{"compound": "Ru(tmm)(CO) adsorbed on Ru(10-11)", "system": "tmm: trimethylenemethane", "method": "optB88-vdW//rev-vdW-DF2", "remark": "the same calculation in rev-vdW-DF2 missed its lab check", "E_form using solid Ru and CH4, H2O and H2 gases as references [eV]": 3.61}
{"compound": "Al(CH3CH(CH2)CH3)Cp adsorbed on Al/Rh-terminated RhAl(110)", "method": "rev-vdW-DF2", "remark": "this method missed its lab check", "formation energy E_f with respect to solid aluminum and gaseous CH4 and H2 [eV]": 5.76}
{"compound": "Ir(CH2CHCH2)2 on the Si-terminated IrSi(011) surface (axes b < a < c)", "method": "r2SCAN+rVV10//rev-vdW-DF2", "remark": "the same calculation in rev-vdW-DF2 missed its lab check", "formation energy E_f with respect to solid iridium and gaseous CH4 and H2 [eV]": 5.08}
{"compound": "Mo(CO)5* on Si-terminated tetragonal MoSi2(112) precovered with 15.7 Si*/nm²", "system": "1.65 nm² cell", "method": "optB88-vdW//rev-vdW-DF2", "remark": "the same calculation in rev-vdW-DF2 missed its lab check on clean surfaces; the search may have missed a lower arrangement of the layer; the layer is metastable", "E_form using solid Mo and CH4, H2O and H2 gases as references [eV]": 7.62, "change in adsorption energy relative to the clean surface (positive = weaker binding) [eV]": -0.13}
{"compound": "aluminum adatom on the (311) face of fcc aluminum", "system": "in a larger cell of 132 sites, ideal cut", "method": "r2SCAN", "remark": "not checked against measurements", "E^f with respect to bulk [eV]": 0.29}
{"compound": "missing Ti atom in amorphous Ti42C17N41", "system": "mean over sites", "method": "RPBE on r2SCAN geometries", "remark": "not checked against measurements; a learned potential made the glass; sites were chosen for an easy hop of the host's atom", "vacancy formation energy with μ_Ti = E_bulk(Ti) [eV]": 3.21}
{"compound": "Mo/N-terminated β-Mo2N(001) with adsorbed MoO2(HBr)(NH2)", "method": "rev-vdW-DF2", "remark": "this method missed its lab check; some starts fell apart, so it may be short-lived", "formation energy with Mo(s), HBr(g), NH3(g), H2O(g) and H2(g) as reference species [eV]": -3.56}
{"compound": "SiH3SiH2 adsorbed on Si-terminated Mo3Si(110)", "method": "r2SCAN+rVV10//rev-vdW-DF2", "remark": "the same calculation in rev-vdW-DF2 missed its lab check; an adsorbate has partly split", "E_form using SiH4 gas and H2 gas as references [eV]": -2.07}
{"compound": "Ir(C2H4)F5 adsorbed on Ir(111)", "method": "r2SCAN+rVV10//rev-vdW-DF2", "remark": "the same calculation in rev-vdW-DF2 missed its lab check", "E_form using solid Ir and CH4, HF and H2 gases as references [eV]": 3.38}
{"compound": "Si2 on Co/Si-terminated CoSi(100)", "method": "optB88-vdW//rev-vdW-DF2", "remark": "the same calculation in rev-vdW-DF2 missed its lab check", "E_form using SiH4 gas and H2 gas as references [eV]": -0.59}
{"compound": "V_O near the SiO2/Si3N4 interface", "system": "0.4 Å into the amorphous SiO2 from interface 1, at a site bonded to 2 Si, Fermi level at the VBM of amorphous Si3N4, against O2 molecules", "method": "HISS", "remark": "one site in one model; not converged with the cell's size; not checked against measurements", "formation energy of the +2 charge state [eV]": 5.14}
{"compound": "cyclo[C(CH)CCHCHCH] adsorbed on Al/Sc-terminated Al3Sc(111)", "method": "RPBE//rev-vdW-DF2", "remark": "the same calculation in rev-vdW-DF2 missed its lab check", "E_form using CH4 gas and H2 gas as references [eV]": 8.20}
{"compound": "CH3CHCH on δ-Ni2Si(100), Ni-terminated, in the b < a < c axis setting", "method": "RPBE//rev-vdW-DF2", "remark": "the same calculation in rev-vdW-DF2 missed its lab check", "E_form using CH4 gas and H2 gas as references [eV]": 3.11}
{"compound": "interstitial-type O defect near the boundary of non-crystalline SiO2 on non-crystalline InGaZnO4", "system": "1.7 Å into the amorphous InGaZnO4 from interface 2, bonded to 1 O at charge +2, bonded to 1 Ga + 1 In + 1 Zn at charge -2, Fermi level at the VBM of amorphous InGaZnO4, against O2 molecules", "method": "HSE06", "remark": "one site in one model; not checked against measurements", "formation energy of the +1 charge state [eV]": -0.05, "formation energy of the 0 charge state [eV]": 0.98}
{"compound": "Mo(cyclo[CCHCHCHCH])Cp adsorbed on Mo(110)", "method": "optB88-vdW//rev-vdW-DF2", "remark": "the same calculation in rev-vdW-DF2 missed its lab check", "formation energy E_f with respect to solid molybdenum and gaseous CH4 and H2 [eV]": 8.43}
{"compound": "interstitial chlorine in amorphous indium gallium zinc oxide (In:Ga:Zn = 1:4:1)", "system": "at a site where it rests at charge -1 as a chloride ion, with Cl bonded to Ga at 2.30 Å, In at 2.55 Å, Fermi level at the conduction band minimum, against ½Cl2", "method": "DD-PBE0", "remark": "a learned potential made the glass; not checked against measurements; one site in one model; includes a lasting rearrangement of the glass", "energy required to form the defect in charge state -1 [eV]": -1.33}